DFT results

[r²SCAN+rVV10] titanium monoselenide (No. 11): CIELAB lightness L* = 71, a* value = 3, CIELAB b* = 18, CIELAB chroma = 18
[r²SCAN+rVV10] CrGeOS (R3m): orbital-resolved DOS at E_F for Cr 3d (eV⁻¹ per Cr atom) = 0.56, orbital-resolved DOS at E_F for Ge 4s (eV⁻¹ per Ge atom) = 0.071, orbital-resolved DOS at E_F for Ge 4p (eV⁻¹ per Ge atom) = 0.28, orbital-resolved DOS at E_F for O 2p (eV⁻¹ per O atom) = 0.14, orbital-resolved DOS at E_F for S 3p (eV⁻¹ per S atom) = 0.11